First-principles data

When Sr2MgIr4Sn3 in P-4m2 is calculated with OFR2, the density of states within about 0.4 eV of the Fermi level is 0.416 states/eV per atom.

We ran r²SCAN on Cl substituting for O (next to 2 Mo) in La2Mo2O7 in I41/amd (1 in 28) and found that its density of states within about 0.4 eV of the Fermi level is 0.212 states/eV per atom, its spin polarisation near the Fermi level is 99.96 %, its net spin moment of the cell is 17 μB and its largest spin moment on one atom is 1.445 μB.